Calculated properties

Q: What does r²SCAN give for Ba10MgCd (space group I4/mmm)?
A: The energy of formation is -0.05 eV per atom.

Q: What does HSE give for HgZnTe2 (space group P3m1)?
A: The energy of formation is -0.42 eV per atom.

Task: estimate the r²SCAN result for AgScPbO4 (space group I-4).
Answer: energy of formation -1.52 eV per atom

Task: estimate the PET-OMat-S (machine-learned potential) result for CaLaRh2 (space group P4/mmm).
Answer: energy of formation -0.48 eV per atom

Task: estimate the HSE result for Li2AlInSe4 (space group I-4).
Answer: energy of formation -1.13 eV per atom

Q: What does PBEsol+D3 give for Ba2SrIn2As4 (space group C2/m) (remark: doubtful: it includes the strain energy of another functional's geometry)?
A: The energy of formation is -0.86 eV per atom.

Task: estimate the r²SCAN result for Cd5Sn3Se8 (space group R-3m).
Answer: energy of formation -0.56 eV per atom

Task: estimate the r²SCAN result for Mg4TeO7 (space group R3).
Answer: energy of formation -1.52 eV per atom

Task: estimate the r2SCAN+rVV10 result for Sr2RuAgSi2 (space group P-4m2) (remark: doubtful: it includes the strain energy of another functional's geometry).
Answer: energy of formation -0.32 eV per atom

Q: What does PET-OMat-S+D3(BJ) (machine-learned potential) give for Hg2TeSe (space group Pmn21)?
A: The energy of formation is -0.09 eV per atom.

Task: estimate the r²SCAN result for Pd5Mn (space group Cmmm).
Answer: energy of formation -0.28 eV per atom

Q: What does SCAN give for InSbO2 (space group P63/mmc)?
A: The energy of formation is -1.36 eV per atom.